Crystal & Case & Theory & Remark & Distance from Ta to its nearest bonded N neighbour [Å] & Longest Ta–N bond [Å] & Interatomic distance of the Ta-Co bond (substrate to adsorbate) [Å] \\
\hline
bare cubic TaN(100), distorted & surface Ta atom (bonded to 5 N, and to Co of the adsorbate; 0.6 Å below the adsorbate-free surface's top heavy atom; one of 2 alike) beside intact adsorbed CoCp2, coverage 0.65 per nm² & r2SCAN+rVV10 & the thin slab distorts; the surface is metastable, as it has a lower form; partly dissociated, with a bond stretched by over 18% & 2.16 & 2.30 & 2.51 \\